First-principles data

Crystal; Symmetry; Case; Method; Result
orthorhombic ordered Ta0.5Nb0.5O2; Cmmm, orthorhombic; at 9 gigapascals; DFT (PBEsol); "maximum first-shell O–neighbour separation r_max 2.053 Å; change in cell volume -3.159 %"
orthorhombic F4INSn2; Pmmm, orthorhombic; -; r2SCAN meta-GGA; electronic DOS in a window of about ±0.2 eV centered on the Fermi energy 0.616 states/eV per atom